Calculated properties

monoclinic Ge$_{3}$PTa$_{4}$ (C2)
functional: MACE-MPA-0 (machine-learned potential)
remark: doubtful: the cell and its end members may not have kept one structure
mixing energy relative to TaGe and TaP in the I41md structure: 22.56 meV atom⁻¹